[HSE06+D3(BJ)] monoclinic Sb8Se5STe6 (Cm, No. 8) (remark: doubtful: it includes the strain energy of another functional's geometry): energy relative to the composition-weighted average of Sb4Se3Te3 and Sb4S3Te3 in their R3m forms = -0.708 meV per atom
[DFT-PBEsol] monoclinic LaScNi2Sn2 (C2/m, No. 12), neutral C at an interstitial site, 24-atom simulation cell, with respect to the elemental phases: ΔEf = 1.61 eV
[DFT-r2SCAN] monoclinic Sr2PdAg (P21/m, No. 11), neutral Ag vacancy, supercell size: 32 atoms: maximum atomic displacement in the host lattice = 0.130 Å
[DFT-HSE06] double perovskite Ca2FeMoO6(010) surface, 5.5 Å thick film: ionization potential (IP) = 3.78 eV
[DFT-HSE06] orthorhombic HfAuIn(001) surface (Cmcm, No. 63), 5.1 Å thick film: calculated band gap = 0.00 eV
[DFT (LDA)] MgCr2O4 (Cmcm), neutral O vacancy (next to 3 Cr and 2 Mg), 42-atom cell (remark: not the ground state): net magnetic moment of the simulation cell (spin only) = 35.97 μ_B, maximum atom-resolved spin moment = 3.005 μ_B
[DFT (LDA)] rhombohedral Ag2PbSnCl6 (R3, No. 146), neutral Cl vacancy (site 1 of 2), supercell size: 30 atoms: net magnetic moment of the simulation cell (spin only) = 1 μ_B, maximum atom-resolved spin moment = 0.099 μ_B
[BEEF-vdW] CaAu2In2 (P-1): DOS near EF (about ±0.4 eV) = 0.328 states/eV per atom
[SevenNet-0+D3(BJ) (machine-learned potential)] orthorhombic In5Al2Sb7 (Imm2, No. 44), Si incorporated on the Sb sublattice (site 3 of 4), on 1 of 14 sublattice sites: substitutional energy = 0.74 eV
[SevenNet-l3i5 (machine-learned potential)] Ni2CuSb (Fm-3m), (110) surface, 10.4 Å film: surface energy γ = 0.78 J/m2
[OFR2] LaFeAl11 (P-1), neutral Al vacancy (next to 8 Al and 2 Fe), 26-atom cell, from the pure elements (remark: doubtful: it includes the strain energy of another functional's geometry): ΔEf = 0.69 eV
[HISS+SOC] hexagonal LaC8(10-11) surface (P6/mmm, No. 191), 9.5 Å thick film: calculated band gap = 0.00 eV